First-principles data

formula & symmetry & case & theory & calculated band gap [eV] & experimental value \\
\hline
copper aluminum sulfide & P4₂/m, No. 84 & fixed CuAlSe₂ cell & hybrid DFT (HSE06) & 4.4 & unstrained CuAlS2 (chalcopyrite, I-42d): band gap = 3.5 eV (298 K) \\
Ag3Al5 & Cm & +2% biaxial strain in the (001) plane & hybrid DFT (HSE06) & 0.0 & - \\
tetragonal BaTiO3 & P4mm & +3.6% shear strain between [100] and [001] & hybrid DFT (HSE06) & 3.6 & unstrained BaTiO3 (tetragonal, P4mm): band gap = 3.2 eV (approximate) \\
Fe₂Co₃Ga & P-3m1, No. 164 & - & mBEEF & 0.0 & - \\